Computed values

Calculations on ordered Cd0.2Hg0.2Mg0.1Zn0.5Se (No. 6) with PET-OMAD-S (machine-learned potential) yield a heat of formation of -0.6 eV atom⁻¹.
Calculations on HfTaCN (No. 156) with r2SCAN+D3(BJ) yield a heat of formation of -1.3 eV atom⁻¹.
With optB88-vdW, we obtain for Mo2ReSSe5 (No. 8) (remark: doubtful: it includes the strain energy of another functional's geometry) a heat of formation of -0.5 eV atom⁻¹.
With DFT-HSE06, we obtain for AlBiO4 (aluminum bismuth oxide) (No. 65) (remark: doubtful: it includes the strain energy of another functional's geometry) a heat of formation of -1.6 eV atom⁻¹.
Calculations on BaSrHfSe4 (Pm) with DFT-HSE06 yield a heat of formation of -1.9 eV atom⁻¹.
Calculations on SrLa3LiMg (I4/mmm) with PET-OMat-S (machine-learned potential) yield a heat of formation of 0.1 eV atom⁻¹.
Calculations on the Sr-Mg-Pd compound SrMgPd (No. 62) with DFT-PBEsol yield a heat of formation of -0.5 eV atom⁻¹.
Calculations on Nb4V2C3 (P31m) with DFT-HSE06 (remark: doubtful: it includes the strain energy of another functional's geometry) yield a heat of formation of -0.6 eV atom⁻¹.
With DFT-HSE06, we obtain for the Y-Rh-Au compound Y4Rh2Au (No. 166) (remark: doubtful: it includes the strain energy of another functional's geometry) a heat of formation of -0.8 eV atom⁻¹.
With PET-OMat-S (machine-learned potential), we obtain for the La-Ni-In compound LaNiIn (No. 189) a heat of formation of -0.5 eV atom⁻¹.
With rVV10+SOC, we obtain for TiW4Si10 (titanium tungsten silicide) (No. 139) a heat of formation of -0.2 eV atom⁻¹.
With DFT (LDA), we obtain for the Sc-Ag-Zn compound ScAg8Zn2 (No. 12) (remark: doubtful: it includes the strain energy of another functional's geometry) a heat of formation of -0.1 eV atom⁻¹.
With DFT-r2SCAN, we obtain for TiNbCN (No. 109) a heat of formation of -1.3 eV atom⁻¹.
With SevenNet-0 (machine-learned potential), we obtain for In2O3 (C2/m) a heat of formation of -1.5 eV atom⁻¹. When In2O3 (cubic, Ia-3) is measured, the formation enthalpy is -1.919 eV/atom (298.15 K).
With DFT-HSE06, we obtain for SrCa2Ga2 (P4/mbm) (remark: doubtful: it includes the strain energy of another functional's geometry) a heat of formation of -0.3 eV atom⁻¹.
With DFT (LDA), we obtain for La4Te2SeS (P2/m) (remark: doubtful: it includes the strain energy of another functional's geometry) a heat of formation of -1.9 eV atom⁻¹.
With DFT-PBEsol, we obtain for BaIrPtS6 (barium iridium platinum sulfide) (No. 149) a heat of formation of -0.5 eV atom⁻¹.
Calculations on a sheet of NbMo2SSe5 (Cm) (1 layer) with rVV10 yield a heat of formation of -0.6 eV atom⁻¹.
Calculations on MgScNi (Cmcm) with mBEEF (remark: doubtful: it includes the strain energy of another functional's geometry) yield a heat of formation of -0.4 eV atom⁻¹.
Calculations on SrTaF7 (strontium tantalum fluoride) (No. 11) with DFT-PBEsol yield a heat of formation of -3.5 eV atom⁻¹.
Calculations on CoRuP2 (P21/m) with optPBE-vdW (remark: doubtful: it includes the strain energy of another functional's geometry) yield a heat of formation of -0.5 eV atom⁻¹.
With DFT-HSE06, we obtain for ordered Ti4Al2.5Ga0.5 (No. 71) a heat of formation of -0.4 eV atom⁻¹.
Calculations on Ag2BiSbF8 (No. 139) with PET-MAD-S 1.6 (machine-learned potential) yield a heat of formation of -2.1 eV atom⁻¹.
Calculations on BaFeCoP2 (I-4m2) with DFT-PBEsol yield a heat of formation of -1.0 eV atom⁻¹.